| compound | symmetry | system | functional | theoretical band-gap energy [eV] | experiment |
|---|---|---|---|---|---|
| ZrTiSnS6 | P3m1 | - | HSE06 | 1.31 | - |
| Sb2S7 | P-1 | - | HSE06+D3(BJ) | 1.94 | - |
| In3GaP3As | Amm2 | - | r²SCAN | 0.57 | - |
| Ni2AgCu5 | C2/m | +1% biaxial strain in the (010) plane | HSE06 | 0.00 | - |
| C20H17ClN2O4 | P1 | - | HSE06+D3 | 4.25 | - |
| TaMoCN | P3m1 | P3m1 ordered phase, 19% dissimilar pairs | r2SCAN-L | 0.00 | - |
| YNi2Cd | P63/mmc | - | SCAN+rVV10 | 0.00 | - |
| In5BP6 | C2/m | P = 20 GPa | GGA-PBEsol | 0.00 | - |
| ScU3Cu8Si8 | I4mm | - | GGA-PBEsol | 0.00 | - |
| A15 V3Au | Pm-3n | +1.5% biaxial strain in the (111) plane | HSE06 | 0.00 | unstrained V3Au (A15, Pm-3n): band gap = 0 eV (a metal, no gap) |
| Hf6ZnAl5 | Cmmm | - | r²SCAN | 0.00 | - |
| CsCl-type thallium bromide | - | - | GW (G₀W₀@HSE06) | 3.49 | band gap = 2.68 eV (CsCl type, indirect) |
| C13H16Ru | P-1 | at 2 GPa | r2SCAN+rVV10 | 3.37 | - |
| FePd3Ni4 | Immm | - | GGA-PBEsol | 0.00 | - |
| ZnRhF6 | P-3 | - | r²SCAN | 0.00 | - |
| V3Ni | Pm-3n | - | rVV10 | 0.00 | band gap = 0 eV (A15, a metal, no gap) |
| CS14 | R-3m | at 4 GPa | evGW0@r2SCAN | 3.94 | - |
| Hf4Fe4Cu2Rh2AlIn3 | Fmm2 | +0.5% (001) biaxial strain | HSE12s | 0.00 | - |
| YLuTi2O7 | C2 | - | HSE06 | 5.57 | - |
| Cs2CrF5 | P4/mmm | - | HSE06 | 4.96 | - |
| ordered W0.75Mo0.25O3 | I4mm | P = 6 GPa | GW (G₀W₀@HSE06) | 1.45 | - |
| MgCdHg2Se4 | P3m1 | -3% biaxial strain in the (0001) plane, other dimensions held | optB88-vdW | 0.00 | - |
| PtGe3Ni2Si3 | Amm2 | P = 4 GPa | r²SCAN | 0.00 | - |
| PbSnZn2Te4 | C2/m | - | MS-PBEl | 0.00 | - |
| BaPbTi2O6 | Amm2 | +0.8% uniaxial strain along [010] | HSE03 | 3.39 | - |
| TaPtNi2 | P4/mmm | - | r2SCAN+SOC | 0.00 | - |
| Al8NAs4Sb3 | R3m | - | r²SCAN | 0.00 | - |
| Mo3VSe3Te5 | P3m1 | - | r²SCAN | 0.00 | - |
| germanium (Ge) | P43212 | (100) biaxial strain, ε_∥ = +3%, ε_⊥ = 0 | HSE06 | 0.71 | - |
| YSc4N5 | I4/m | - | HSE06 | 0.99 | - |
| tetragonal CHN | I4mm | P = 1 GPa | HSE06+D3 | 8.14 | - |
| yttrium sulfide (Y2S3) | Fddd | +2% (001) biaxial strain | GGA-PBEsol | 1.61 | unstrained Y2S3 (monoclinic, P21/m): band gap = 2.58 eV |